Task: estimate the r²SCAN+SOC result for Rh<sub>4</sub>YLaSi<sub>4</sub> in Cmmm.
Answer: DOS near E<sub>F</sub> (about ±0.4 eV) 0.447 states/eV per atom

Q: What does r²SCAN+rVV10 give for substitutional Pd on the Pt site in PtMn<sub>3</sub>Nb<sub>2</sub> in R-3m (1-in-4 replacement)?
A: The DOS near E<sub>F</sub> (about ±0.4 eV) is 0.925 states/eV per atom.

Q: What does r²SCAN give for a neutral W vacancy defect in ZnRu<sub>2</sub>W in Fm-3m (calculated in a cell of 32 atoms)?
A: The DOS near E<sub>F</sub> (about ±0.4 eV) is 0.490 states/eV per atom.

Q: What does HSEsol give for a neutral Cu vacancy defect (site 2 of 3) in Cu<sub>5</sub>Au in Cmmm (calculated in a cell of 36 atoms)?
A: The DOS near E<sub>F</sub> (about ±0.4 eV) is 0.224 states/eV per atom.

Task: estimate the r²SCAN+rVV10 result for tetragonal AlPt<sub>3</sub> in P4/mbm.
Answer: DOS near E<sub>F</sub> (about ±0.4 eV) 0.508 states/eV per atom

Task: estimate the rVV10 result for a neutral Se vacancy (site 2 of 4) in SnPt2S2Se4 in P3m1 (36-atom cell).
Answer: DOS near E<sub>F</sub> (about ±0.4 eV) 0.266 states/eV per atom

Q: What does PBEsol give for GaAu<sub>3</sub>Sr in P4/nmm?
A: The DOS near E<sub>F</sub> (about ±0.4 eV) is 0.340 states/eV per atom.

Task: estimate the PBEsol result for neutral antisite Al on the Pd sublattice in Al<sub>3</sub>PdTa<sub>2</sub> in P6<sub>3</sub>/mmc (calculated in a cell of 36 atoms).
Answer: DOS near E<sub>F</sub> (about ±0.4 eV) 0.359 states/eV per atom